Within HSE06@PBE, a (10-10) slab of NaLi2H3 (P-3m1) (10.5 Å film) is found to have an ionization energy of 4.23 eV.
The point defect Au_Mg in MgAl7 (R-3m) (1 in 4) was studied in PET-MAD-S 1.6 (machine-learned potential), where its substitution energy E_sub equals -1.38 eV.
Within GGA-PBE, Co3Ga (P6_3/mmc) is found to have a density of states within about 0.4 eV of the Fermi energy of 1.326 states/eV per atom, a spin polarisation of the electronic states near the Fermi level of -65.49 % and a largest local magnetic moment (spin contribution) of 1.278 Bohr magnetons.
Within LDA, ordered W0.25Mo0.75S2 (Pm) (remark: doubtful: it includes the strain energy of another functional's geometry) is found to have a formation energy from the elements of -0.89 eV atom⁻¹.
Within GGA-PBEsol, an ultrathin sheet of Ta2ZnSe5 is found to have an electron work function of 5.00 eV.
The (11-20) surface of Y2C electride (R-3m) (5.3 Å film) was studied in GGA-PBEsol, where its surface formation energy equals 1.51 J m-2.
ordered Mg0.5Cd0.5F2 (Cmmm) was studied in HSE06@PBE, where its theoretical E_gap equals 6.25 eV.
RuNbO4 (Cmmm) was studied in GGA-PBEsol, where its density of states within about 0.4 eV of the Fermi energy equals 0.653 states/eV per atom.